CdGePAs (Cc), (010) surface, 16.5 Å film by LDA (remark: doubtful: it includes the strain energy of another functional's geometry) → E_surf 0.75 J/m^2
tetragonal Sr2PtNSb (P4/mmm), Pb dopant on a Sb site, 1 in 6 by r2SCAN → ΔE_sub 1.10 eV
A15 V3Pd, Zn dopant on a vanadium site, 1 in 24 by r2SCAN → DOS within ~0.4 eV of E_F 1.140 states/eV per atom
NaHS (R3m), (11-20) surface, 15.5 Å film by HSE06 → ionization potential (IP) 6.11 eV
HfTiRh6 (P4/mmm) by vdW-DF-cx → DOS within ~0.4 eV of E_F 0.916 states/eV per atom
Ba2Au3Sn4Bi (P-4m2), neutral Ba interstitial, 30-atom cell by optB88-vdW → DOS within ~0.4 eV of E_F 0.407 states/eV per atom
orthorhombic Ca3Ag2Zn intermetallic (Cmmm) by PET-OMat-S (machine-learned potential) → mean atomic volume 25.6 Å³ per atom
orthorhombic SiSe2 by TASK → calculated VBM–CBM gap 2.93 eV [observed: SiSe2 (phase not stated): band gap 2.4 eV]
MnSb2S4 (P-1), N substituting for S (site 2 of 4), 1 in 16 by LDA (remark: not the ground state) → total spin magnetic moment of the cell 19 μ_B, largest atomic spin magnetic moment 4.586 μ_B
tetragonal V5Se4 (vanadium selenide) (I4/m), La dopant on a vanadium site (12-fold site), 1 in 15 by r²SCAN-L (remark: doubtful: it includes the strain energy of another functional's geometry) → ΔE_sub 3.35 eV
TaNiSi (P-62m), As substituting for Si (next to 3 Ni and 6 Ta), 16.7% As by WC → DOS within ~0.4 eV of E_F 0.705 states/eV per atom
triclinic MgAlGaS2Se2 (P1) by HSE06 → mean Al–neighbor distance (4 nearest neighbors) 2.326 angstrom
β-WB (Cmcm), (100) surface, 6.3 Å film by SevenNet-0 (machine-learned potential) → E_surf 2.64 J/m^2
Rb2TiCl4Br2 (I4/mmm), (100) surface, 3.6 Å film by r²SCAN+D3(BJ)-ATM → ionization potential (IP) 6.94 eV
trigonal Na2ThF6 (sodium thorium fluoride) (P-31m), neutral Na interstitial, 27-atom cell by mBEEF → total spin magnetic moment of the cell 1 μ_B, largest atomic spin magnetic moment 0.329 μ_B
orthorhombic PdCu2Se4 (palladium copper selenide) (Imma), neutral Se-on-Pd antisite defect, 28-atom cell, from the pure elements by HSE06 (remark: doubtful: it includes the strain energy of another functional's geometry) → energy of formation 1.98 eV
6H-BaFeO3, Li dopant on a Fe site (site 2 of 2), 1 in 6 by r2SCAN → unit-cell edge length a 5.632 angstrom, length of lattice vector c 13.80 angstrom, mean dopant–neighbour distance over the 6 closest atoms 2.090 angstrom, relative change in volume per atom 1.196 %
monoclinic Ag9Cu intermetallic (P2/m) by HSE06 → calculated VBM–CBM gap 0.00 eV
tetragonal Ca2LaNi intermetallic (P4mm) by HSE06 (remark: doubtful: it includes the strain energy of another functional's geometry) → heat of formation -0.06 eV/atom
CsRhSe2 (R3m), neutral Cs vacancy, 28-atom cell, from the pure elements by HSE06 (remark: doubtful: it includes the strain energy of another functional's geometry) → energy of formation 1.72 eV
cubic Ti3Ga intermetallic (Pm-3m), (111) facet, 13.7 Å film by r2SCAN → DOS within ~0.2 eV of E_F 1.198 states/eV per atom
luzonite Cu3AsS4, Pd dopant on an As site, 1 in 4 by vdW-DF3-opt1 → DOS within ~0.4 eV of E_F 0.410 states/eV per atom
orthorhombic Sc2Mn2SiGe (Pmn2_1) by PBEsol (remark: not the ground state) → magnetic moment per atom 0.48 μB/atom
AlB2-type GdB2 by PET-OMat-S (machine-learned potential) → mean atomic volume 12.4 Å³ per atom
trigonal Zn8S3Se3Te2 (P3m1), neutral vacancy on the Zn sublattice (site 4 of 8), 48-atom cell by LDA → largest atomic spin magnetic moment 0.000 μ_B
orthorhombic BaAuGa2 intermetallic (Cmcm), (001) facet, 3.6 Å film by WC → vacuum work function 3.18 eV
RhPt4 (R-3m), (10-11) surface, 9.5 Å film by LDA → DOS within ~0.2 eV of E_F 1.905 states/eV per atom
tetragonal Sc5AgS8 (scandium silver sulfide) (I-4m2), P dopant on a S site (next to 4 Sc), 1 in 16 by BEEF-vdW → calculated maximum bandgap in the neighbourhood of the Fermi energy 1.323 eV, calculated occupied-unoccupied gap 0.000 eV
hexagonal HfN (hafnium nitride) (P6_3/mmc), neutral interstitial C, 36-atom cell by HSE06 → DOS within ~0.4 eV of E_F 0.195 states/eV per atom
FrZnBi intermetallic, (11-20) thin film, about 9 Å thick, with P for the outermost Bi by r2SCAN → calculated VBM–CBM gap 1.11 eV
monoclinic Bi2Se3O10 (C2/c) by DD-RSH-CAM → calculated maximum bandgap in the neighbourhood of the Fermi energy 6.100 eV, calculated occupied-unoccupied gap 6.100 eV
monoclinic Sc4GeTe4 (C2/m), (110) facet, 3.8 Å film by r2SCAN → E_surf 0.69 J/m^2